| formula | space group | system | method | remark | result | lab value |
|---|---|---|---|---|---|---|
| MgZn5Se6 | P3m1 | - | MACE-MPA-0 (machine-learned potential) | - | Hill-averaged shear modulus GH 24.00 GPa; modulus of elasticity (Hill average) 62.89 GPa; c11 90.22 GPa; c12 43.02 GPa; c13 32.04 GPa; c33 102.5 GPa | - |
| C3Se8 | P-1, #2 | - | HSE06+D3(BJ) | - | calculated direct gap Eg,dir 2.043 eV | - |
| Ca3Zn2As4 | C2/m | - | HSE06 | - | density of states within about 0.2 eV of the Fermi energy 0.047 states/eV per atom | - |
| Ga2S3 | Cm | +1.6% uniaxial strain along [001], other dimensions held | LMBJ | - | calculated energy band gap 2.61 eV | unstrained Ga2S3 (Cc): band gap = 3.2 eV |
| Cd4GeSiO8 | P2/m, #10 | - | r2SCAN | - | calculated energy band gap 1.38 eV | - |
| SiO2 | P6222, #180 | +1.2% axial strain in the [0001] direction | HSE06 | - | unit-cell parameter a 5.039 angstrom; lattice parameter c 5.609 angstrom; crystal density 2.427 g cm⁻³; nearest-neighbor distance averaged over all atoms 1.609 angstrom; minimum distance from Si to its nearest neighbors 1.609 angstrom; distance from silicon to the furthest atom in its first coordination sphere 1.609 angstrom | unstrained SiO2 (high quartz (hexagonal, called α in source), P6222): density = 2.533 g/cm³ (high-temperature form); unstrained SiO2 (β-quartz, P6222): a = 5.02, c = 5.48 Å |
| Mo3Mn5 | P4/mmm, #123 | - | r2SCAN | doubtful | mean atomic volume 14.5 A^3/atom | - |
| CrGe2F6 | P-1, #2 | - | HSE06 | - | net spin moment 0.44 μB/atom | - |
| FePtO3 | R-3, #148 | - | PBEsol | not the ground state | density of states within about 0.2 eV of the Fermi energy 0.896 states/eV per atom; maximum spin magnetic moment on a single atom 3.452 μB | - |
| GeIBr2 | C2/m, #12 | at 2 GPa | rev-vdW-DF2 | - | calculated direct gap Eg,dir 1.830 eV | - |
| Pd4CoIr7 | C2, #5 | - | PBEsol | - | net spin moment 0.22 μB/atom | - |
| Sn2BiSbTe5 | Cmc21, #36 | - | r2SCAN0 | - | calculated direct gap Eg,dir 1.242 eV | - |